First-principles data

extra H atom at an interstitial site near the amorphous Hf0.5Zr0.5O2/amorphous SiO2 interface, 4.5 Å into the amorphous Hf0.5Zr0.5O2 from interface 1, bonded to 1 O at charge +2, bonded to 1 Hf + 1 Zr at charge -2
functional: HISS
remark: one site in one model; the glass itself may hold the carrier; the same calculation in HSE06 missed its lab check
defect level (+2/+1) above EV of a-Hf0.5Zr0.5O2: 0.63 eV